Calculated properties

Formula; Space group; System; Method; Result
B4P2NSb; P3m1; -; hybrid DFT (HSE06); calculated band gap 0.0 eV
Sc5AlGaN7; R3m, No. 160; under biaxial strain of -0.5% in the (0001) plane; DFT (r2SCAN); "lattice constant a 3.107 Å; lattice constant c 53.43 Å; density 4.679 g/cm³; mean distance to the nearest neighbour 2.188 Å; shortest distance from Al to its first shell of neighbours 2.117 Å; longest distance from Al to its first shell of neighbours 2.118 Å"
Ti2VSSe5; P3m1; on the lattice of Hf2VSSe5; r2SCAN+D3(BJ); "mean distance to the nearest neighbour 2.540 Å; mean distance from the Ti site to its 6 nearest neighbours 2.575 Å"
K2PdSe2; Cmc21; on the lattice of K2PdS2; DFT-LDA; calculated smallest direct gap 1.260 eV